DFT results

At the r²SCAN level, Sc₃Zn₃O [#227] shows an atomic volume of 15.3 Å³/atom.
At the r²SCAN level, zircon (ZrSiO₄) shows an aa component of the lattice thermal conductivity tensor at room temperature (BTE with r2SCAN force constants) of 20.14 W/(m K), a phonon thermal conductivity along b at room temperature from r²SCAN Boltzmann transport calculations of 20.14 W/(m K), a lattice thermal conductivity along [001] at room temperature obtained by solving the BTE with r2SCAN force constants of 24.12 W/(m K), a phonon mean free path at 50% cumulative lattice thermal conductivity at room temperature (BTE, r2SCAN) of 54.6 nm, a κ_L (avg., isotopically pure, 300 K, r2SCAN-BTE) of 21.89 W/(m K) and a proportion of heat-carrying phonon scattering due to four-phonon interactions in an r2SCAN BTE calculation at room temperature of 3.9 %. Measurements on it find a thermal conductivity of 0.0401 W/(cm K) (zircon, single crystal, in the basal plane, 318.7 K, natural crystal with some impurity) and a thermal conductivity of 4.05 W/(m K) (zircon, single crystal, along c, 311 K, natural mineral, high vacuum apparatus).
According to r2SCAN+rVV10, Tb3CuSnSe7 [P63] has an atomic volume of 24.0 Å³/atom.
According to r²SCAN, BiMg₂VO₆ [#62] has a static relative permittivity of 12.1.
At the Meep, on r2SCAN with the gap of HSE06 level, Sc4C3 [I-43d] shows a wire-grid polarizer extinction ratio at 193 nm of 28.2 dB and a wire-grid transmittance T at λ = 193 nm of 27 %.
At the r2SCAN+rVV10 level, SnTeS [P21/c] shows an aa component of the lattice thermal conductivity tensor at room temperature (BTE with r2SCAN force constants) of 0.86 W/(m K), a phonon thermal conductivity along b at room temperature from r²SCAN Boltzmann transport calculations of 1.05 W/(m K), a lattice thermal conductivity along [001] at room temperature obtained by solving the BTE with r2SCAN force constants of 1.62 W/(m K), a phonon mean free path at 50% cumulative lattice thermal conductivity at room temperature (BTE, r2SCAN) of 21.7 nm, a κ_L (avg., isotopically pure, 300 K, r2SCAN-BTE) of 1.20 W/(m K) and a proportion of heat-carrying phonon scattering due to four-phonon interactions in an r2SCAN BTE calculation at room temperature of 14.7 %.
According to r2SCAN, for the best-conducting or the mean polarisation, Sc₆Mg₂N [#225] (remark: above a zero of ε1 at 0.19 eV that is too damped to count) has a first plasmon energy E_p (best-conducting or mean polarisation) of 12.24 eV.
According to r²SCAN, AgGa₂AsSe₂ [#119] has a λ (r2SCAN, 0.1 holes/atom) of 0.25, a logarithmic average frequency of the Eliashberg function α²F(ω) from r2SCAN with 0.1 doped holes per atom of 11.6 meV, an anisotropic T_c at a doping of 0.1 holes per atom (r2SCAN) of 0.0 K and a superconducting T_c at 0.1 holes/atom (r2SCAN) of 0.0 K.
According to Boltzmann equation in PET-MAD, on a structure that the potential relaxed and DFT didn't, Ag₂InAlSe₄ [#82] (temperature: 300) has an off-diagonal share of the lattice thermal conductivity at room temperature in an MLIP-based BTE calculation of 10.63 %, a 4ph share of the total scattering rate of heat-carrying phonons at room temperature (phonon BTE with an ML potential) of 31.1 %, a phonon MFP at 50% of cumulative κ_L at room temperature from the Boltzmann transport equation with an MLIP of 27.9 nm, a phonon thermal conductivity along a at room temperature from the BTE with MLIP force constants of 0.96 W/(m K), a MLIP-based phonon thermal conductivity in the b direction at room temperature from Boltzmann transport theory of 0.96 W/(m K) and a lattice thermal conductivity along the c axis at room temperature (BTE, MLIP) of 0.84 W/(m K).
According to Meep, on r2SCAN, ScAgSn [#46] has a wire-grid polarizer extinction ratio at 365 nm of 28.8 dB and a wire-grid transmittance T at λ = 365 nm of 66 %.
At the r²SCAN level, the (100) surface of L12 TiZn3 [Pm-3m] shows an E_surf of 1.60 J/m^2.
According to r2SCAN0, forsterite (magnesium orthosilicate) [#62] has a calculated E_gap of 8.07 eV. Experiment gives it a band gap of 8.4 eV (forsterite, single crystal).
According to r2SCAN+rVV10, a (011) slab of hexafluoroethane [#12] has an E_surf of 0.11 J/m^2.
According to AMSET without the carriers' screening of phonons (r2SCAN's bands fitted to HSE06's, with spin-orbit coupling), Sr₃Ge₂O₇ [#139] has a μ_p at 600 K from AMSET of 1 cm2/V·s, a maximum p-type power factor at 600 K from AMSET of 3.8 μW/(cm K²), a S (AMSET, p = 10¹⁹ cm⁻³, T = 600 K) of 578 μV K⁻¹, a dimensionless figure of merit at 600 K, optimized over hole concentration, for an assumed phonon thermal conductivity of 0.21, an AMSET-calculated p-type mobility at 600 K along the axis with the second-highest mobility of 1 cm2/V·s and an intrinsic hole–polar-phonon scattering rate at 600 K of 544.8 per ps.
According to r²SCAN, Fe₃Rh [#123] has a largest atomic magnetic moment of 3.15 Bohr magnetons, a μ_0M_s of 2.23 T, a magnitude of the spin polarization at the Fermi level of 39 % and a ferromagnetic stabilization energy relative to the lowest competing magnetic order of 99 meV per magnetic atom. In the lab, Fe0.75Rh0.25 (alloy) shows a saturation moment per atom of 2.39 μB (0 K).
According to r²SCAN, Sc2TiIr5B2 [P4/mbm] has a hyperbolic window width ΔE of 0.56 eV, a chroma C* of 0.0, a L* colour parameter of 76, a redness (a*) of 0.00, a b* of 0.0 and a smallest principal value of ħω_p of 0.86 eV.